Computed values

Calculations on monoclinic Ga3In5Se5S3 in Pm ((001) in-plane biaxial strain of +1%) with PBE+D3 yield a volume of 27.6 Å³ per atom.

Calculations on rhombohedral Al3InZn2O8 in R-3m (pressurized to 12 GPa) with GGA-PBEsol yield a volume of 9.7 Å³ per atom.